At the r2SCAN+rVV10 level, NbNi2TeSe2 [P21/m] shows a computed SOC-corrected band gap of 0.00 eV. According to r²SCAN, HfZr$_{2}$Mn$_{8}$Al [P3m1, No. 156] has a computed SOC-corrected band gap of 0.00 eV. According to r²SCAN, Fe$_{4}$Ni$_{15}$Sb [P4/mmm, No. 123] has a computed SOC-corrected band gap of 0.00 eV. According to HSE06, La$_{4}$SnBi$_{2}$Se [P2/m, No. 10] has a computed SOC-corrected band gap of 0.00 eV. At the r²SCAN level, Ce$_{3}$Pd$_{6}$Sb$_{5}$ [Pmmn, No. 59] shows a computed SOC-corrected band gap of 0.00 eV. At the r2SCAN+rVV10 level, Sr$_{2}$Sc$_{2}$Bi$_{2}$As [I4/mmm, No. 139] shows a computed SOC-corrected band gap of 0.00 eV. At the r²SCAN level, SrAu$_{3}$Sn$_{2}$ [C2/m, No. 12] shows a computed SOC-corrected band gap of 0.00 eV. According to r²SCAN, HfCo4Pd [F-43m] has a computed SOC-corrected band gap of 0.00 eV.